r²SCAN gives magnesium at a Σ5 (001) twist grain boundary in face-centered cubic rhodium (solute coverage 1.38 atoms/nm²) (remark: this method missed its lab check) a segregation energy at the most favorable segregation site, referenced to the lowest-energy bulk Rh site (negative means segregation is favorable) of -0.42 eV.